Computed values

| formula | system | theory | remark | Zr 3d chemical shift with respect to ZrF$_4$ vapour (solid's binding energy from the Fermi level, vapour's from the vacuum level) [eV] |
|---|---|---|---|---|
| MIM structure with a monoclinic ZrO$_2$(010) dielectric, TiN(001) electrodes and 5.5 × 10¹⁴ cm⁻² of excess O | Zr atom (bonded to 8 O at 2.00 to 2.63 Å; bonded to the added O; 3.4 Å into the monoclinic ZrO2(010) from the electrode's outer plane) at interstitial O (1.8 Å into the monoclinic ZrO2(010) from the electrode's outer plane) in a stack | LAK ΔSCF on r²SCAN geometries | atoms' shifts narrowly missed their lab check; one small model of the interface; includes a wider rearrangement of the stack; a final state screened by an electron from the metal, up to 1 eV under the poorly screened one; the oxide's binding energies are probably too high | -8.93 |